DFT results

amorphous SiO$_2$ with 4.1 OH/nm², reaction O-H* + Si2Cl6 → O-Si(SiCl3)Cl2* + HCl at a full inhibitor layer of (dimethylamino)trimethylsilane (bound by SiMe3(NMe2) + H* → SiC3H9* + C2H7N; 2.8 per nm²), less one molecule per cell,, simulation cell cross-section 1.45 nm²
functional: rev-vdW-DF2//r²SCAN+rVV10
remark: not checked against measurements; one patch of a glass that a learned potential made; the slab has a lower form
transition-state energy (relative to the separated reactants): 0.75 eV
activation barrier (from the adsorbed state): 1.25 eV
shift of the transition-state energy by the inhibitor (inhibited less uninhibited surface, each at its best site): 0.63 eV
reaction energy (from the separated reactants to the adsorbed products): -0.11 eV
reaction energy (from the separated reactants to the separated products): 0.16 eV